DFT results

r²SCAN+rVV10 predicts that AgIn16Nb15O48 (P1, no. 1) has a shear modulus of 24 GPa and a Young's modulus of 61 GPa.

r²SCAN+rVV10 gives CrTe5 (P-1, no. 2) a computed band gap of a free layer of 0.00 eV.